With optB88-vdW//rev-vdW-DF2, we obtain for CCHCHCO/Ru(0001) (remark: the same calculation in rev-vdW-DF2 missed its lab check) a formation energy relative to CH4(g), H2O(g) and H2(g) of 3.69 eV.